Calculated properties

normal Al-O bond in the near-interface region of Al2O3 on As-terminated In0.5Ga0.5As(001), 1.0 Å into the amorphous Al2O3 from interface 1, the upper As-terminated (001) face of In0.5Ga0.5As against Al2O3, total charge 0, reaction: Al-O + NH3 → Al-NH2 + H-O by HSE06 (remark: one path at one site in one model; the bonds that change differ from those named; an end point may not be fully relaxed; not checked against measurements) -> forward reaction barrier 2.85 eV
Ge on Hf's site near the interface of monoclinic HfO2(001) on amorphous SiO2, distance from interface 2 into m-HfO2: 0.5 Å, site bonded to 7 oxygen atoms by HISS (remark: one site in one model; involves a charge at which the stack's own anions bond to each other; the same calculation in HSE06 missed its lab check) -> height of the +2/0 charge-state transition level above the valence band maximum of monoclinic HfO2 1.73 eV